First-principles data

interstitially incorporated In in amorphous Si₃N₄, EF = E_CBM − Eg/2 / HSE06 on r2SCAN geometries (remark: not checked against measurements; a learned potential made the glass; the guest binds to a flaw of the glass in some cells) / charge state with the lowest formation energy: 1 e
added calcium atom in amorphous silicon oxycarbide with 9% C and no H, EF = E_CBM − Eg/2 / r2SCAN+rVV10 on r2SCAN geometries (remark: not checked against measurements; the glass is a bond-switching model) / charge state with the lowest formation energy: 2 e